With PBEsol, we obtain for a (010) slab of InI (space group No. 63) (6.2 Å film) an E_vac − E_CBM of 2.76 eV.